{"compound": "Si(100)-(2×1), with one NH2 and one H on each dimer, and every NH2 on the same side of the row", "system": "etch step (*Si)2(*SiH)Si(NH2) + HF(g) + H2O(g) → (*Si)(*SiH)SiF(NH2) + *SiH + H2O(g) (HF breaking the Si-Si back bond, with H2O as the proton's relay), 1.18 nm² cell", "method": "r2SCAN+rVV10", "zero-point contribution to the activation barrier measured from the adsorbed reactant [eV]": -0.21, "vibrational zero-point correction to the saddle-point energy relative to the infinitely separated reactants [eV]": -0.02, "zero-point energy correction to the co-adsorption energy of the two reactant molecules [eV]": 0.19, "zero-point contribution to ΔE_rxn from separated reactants to separated products [eV]": 0.03}